Within r2SCAN+rVV10, a (110)-oriented surface of tetragonal NbZrN (space group P4/nmm) (slab thickness = 9.3 Å) is found to have an electron work function of 3.8 eV.
Within SevenNet-0 (machine-learned potential), In5N2PAs2 (space group Imm2) is found to have a ΔE_f of 0.0 eV/atom.
Within MS0, a (11-20)-oriented surface of hexagonal AgBaSi (space group P63/mmc) (slab thickness = 4.4 Å) is found to have an electron work function of 2.8 eV.
Within DFT (PBEsol), a neutral Li vacancy defect in cubic MnCu3LiS4 (space group P-43m) (36-atom host supercell, chemical potentials taken from the elemental phases) is found to have an E_form of 1.7 eV.
A (100)-oriented surface of orthorhombic Ir2Si (space group Pnma) (slab thickness = 5.3 Å) was studied in r2SCAN+SOC, where its electron work function equals 5.2 eV.
Within DFT (LDA), a neutral P vacancy (site 1 of 2) in Al3N2P (space group Cm) (36-atom cell, from the pure elements) is found to have an E_form of 1.7 eV.
Within DFT (PBEsol), Ti substituting for Ta (site 2 of 3) in Ta6NbN7 (space group Pm) (1 in 12) is found to have an average DOS within approximately ±0.4 eV of the Fermi level of 0.252 states/eV per atom.
Pb3STeSe (space group C2/m) was studied in MACE-MPA-0 (machine-learned potential), where its ΔE_f equals -0.5 eV/atom.